We ran GGA-PBEsol on ordered Sn0.5Si0.5O2 (space group P2) (remark: doubtful) and found that its hole mass (harmonic mean over directions) is 5.107 m_e.

We ran GGA-PBE on the Zn_Al defect in chalcopyrite silver aluminum selenide (1 out of 8) and found that its substitution energy is 1.44 eV.

We ran HSE06@PBE on the (110) surface plane of zinc-blende aluminum nitride (d_slab = 9.3 Å) and found that its theoretical band gap is 3.91 eV. When bulk AlN (zincblende, F-43m) is measured, the band gap is 5.34 eV.

We ran GGA-PBEsol on the V_Ge^0 defect (next to 3 S and 3 Se) in SnGe3SSe3 (space group R3m) (relative to the pure elements, supercell of 32 atoms) (remark: doubtful: it includes the strain energy of another functional's geometry) and found that its formation energy is 1.00 eV.

We ran DFT-LDA on MgZn3S3Te (space group Amm2) and found that its volume is 21.7 Å³ per atom.

When the (010) surface of In2GaSb2As (space group Cm) (6.7 Å film) is calculated with PBE+D3(BJ), the ionization potential is 4.65 eV.

When In6As3Sb2P (space group P31m) is calculated with r2SCAN+D3(BJ), the formation energy is -0.29 eV per atom.

When a 2D slab of ordered In0.75Ga0.25Te (space group Pm) (layer number N = 1) is calculated with r2SCAN+D3(BJ), the mean distance to the nearest neighbour is 2.727 Å, the height between the outermost atoms is 5.535 Å, the lattice constant a is 4.248 Å and the lattice constant b is 7.364 Å.